A (010)-oriented surface of Cd₂HgO₃ (No. 44) (16.2 Å film) was studied in HSE, where its calculated VBM–CBM gap equals 0.78 eV.
Within r²SCAN, Vac_Ga[0] (site 2 of 4) in InGa₄AsSb₄ (No. 8) (30-atom cell) (remark: doubtful) is found to have a total spin magnetic moment of the cell of 0.429 μB and a largest on-site spin moment of 0.048 μB.